Computed values

Calculations on Be2Zn2S3Se in Pm with PET-OMat-S (machine-learned potential) yield a bulk modulus of 73 GPa.
With MACE-MPA-0+D3(BJ) (machine-learned potential), we obtain for monoclinic arsenic triselenide in P2_1/c (ε = -3% along [001], all other strain components zero) (remark: doubtful: it relaxed to a cell whose proportions differ from the given one's by over 8%) an energy relative to the unstrained cell of 5.889 meV/atom and a uniaxial stress, positive in tension of -2.517 GPa.
With PET-OMat-S (machine-learned potential), we obtain for SrCaSb4 in P-1 (-0.5% biaxial strain in the (001) plane) a volume of 30.8 Å³/atom.
Calculations on NaLiSrBr4 in Cm with PET-OMAD-S (machine-learned potential) yield a lowest optical phonon at the zone centre (negative if imaginary) of 26.72 cm⁻¹.
With DFT-HSE06, we obtain for Cu2Si in Fm-3m a density of states within about 0.2 eV of the Fermi level of 0.309 states/eV per atom, a mean Fermi velocity of 12.67 10⁵ m/s, a shear modulus (Hill average) of 33.26 GPa, a Young's modulus (Hill average) of 90.82 GPa, an elastic constant C11 of 144.1 GPa and an elastic constant C12 of 96.30 GPa.
Calculations on TiVC in P4/nmm (constrained to the TiVN lattice) with DFT (LDA) yield a density of states within about 0.2 eV of the Fermi level of 0.785 states/eV per atom.
With DFT-r2SCAN, we obtain for CsMgAuS2 in Cmme a mean electronic relative permittivity of 4.348 and a long-wavelength refractive index (mean over directions) of 2.085.
With PET-OMat-S (machine-learned potential), we obtain for BeZnSi2P4 in I-4 a shear modulus (Hill average) of 61.57 GPa, a Young's modulus (Hill average) of 149.5 GPa, an elastic constant C11 of 144.7 GPa, an elastic constant C12 of 57.64 GPa, an elastic constant C13 of 58.20 GPa and an elastic constant C33 of 147.1 GPa.